DFT results

r2SCAN run on ScMnFe2C (space group P4/mmm), neutral C vacancy, 40-atom cell finished: density of states within about 0.4 eV of the Fermi energy = 0.866 states/eV per atom, spin polarization around the Fermi energy = -32.17 %, net spin magnetic moment per cell = 23.82 μ_B, maximum site-projected spin moment = 3.155 μ_B
PBEsol run on Fe5Al3 (space group Cmmm) finished: density of states within about 0.4 eV of the Fermi energy = 1.042 states/eV per atom, spin polarization around the Fermi energy = -14.95 %, maximum site-projected spin moment = 2.007 μ_B, E_MAE (easy axis > 0) = -0.015 meV atom⁻¹, uniaxial magnetocrystalline anisotropy constant K_u (positive for easy axis) = -0.211 MJ/m³, orbital magnetic moment of the most magnetic element = 0.026 μ_B
r2SCAN run on Ni9Sb2Si (space group No. 123), neutral missing Si atom, periodic cell with 48 atoms finished: density of states within about 0.4 eV of the Fermi energy = 0.717 states/eV per atom
LDA run on TiMoS4 (space group Cm) finished: density of states within about 0.4 eV of the Fermi energy = 0.399 states/eV per atom
vdW-DF-cx run on intermetallic CaMg4Au2 (space group No. 136) finished: density of states within about 0.4 eV of the Fermi energy = 0.414 states/eV per atom
PBEsol run on nickel tin antimonide (Ni2Sn2Sb) (space group No. 2), As substitutional on Sb, sublattice concentration 1/6 finished: density of states within about 0.4 eV of the Fermi energy = 0.459 states/eV per atom
r2SCAN run on CMo3N5Nb3 (space group No. 156), neutral C antisite on the N site (site 5 of 5), periodic cell with 48 atoms finished: density of states within about 0.4 eV of the Fermi energy = 0.427 states/eV per atom
HSE06 run on hafnium zirconium titanium nitride (HfZr2Ti5N8) (space group No. 160), O substitutional on N (site 6 of 8), dopant: O, 12.5% finished: density of states within about 0.4 eV of the Fermi energy = 0.317 states/eV per atom
r2SCAN run on Sr2AuZn4Sn3 (space group P-4m2), neutral Zn vacancy (site 3 of 3), 30-atom cell finished: density of states within about 0.4 eV of the Fermi energy = 0.334 states/eV per atom
PBEsol run on La2AgCu4Ge3 (space group P-4m2), Zn substituting for Ge (4-fold site), 1 in 12 finished: density of states within about 0.4 eV of the Fermi energy = 0.430 states/eV per atom
HSE06 run on TiIrGa5 (space group P4/mmm), Li substituting for Ga (11-fold site), 1 in 20 (remark: doubtful: the cells may differ in a second way, such as a distortion that only some of them made, so their differences needn't come from the stated change) finished: density of states within about 0.4 eV of the Fermi energy = 0.250 states/eV per atom
HSE06 run on intermetallic La3Pt2In3 (space group No. 189), Gd substitutional on La, sublattice concentration 1/9 finished: density of states within about 0.4 eV of the Fermi energy = 0.512 states/eV per atom, spin polarization around the Fermi energy = -0.80 %, net spin magnetic moment per cell = 7.329 μ_B, maximum site-projected spin moment = 7.134 μ_B
OFR2 run on Y5Rh2Pt (space group Fmmm), neutral Pt vacancy, 32-atom cell finished: density of states within about 0.4 eV of the Fermi energy = 0.889 states/eV per atom
HSE06 run on intermetallic Pt3Cu (space group No. 65) finished: density of states within about 0.4 eV of the Fermi energy = 0.607 states/eV per atom
optPBE-vdW run on intermetallic TiWRu3Co3 (space group No. 99) finished: density of states within about 0.4 eV of the Fermi energy = 1.127 states/eV per atom
r2SCAN+D3(BJ)-ATM+SOC run on Hf2AuN (space group P63/mmc), Ag substituting for Au, 1 in 8 finished: density of states within about 0.4 eV of the Fermi energy = 0.405 states/eV per atom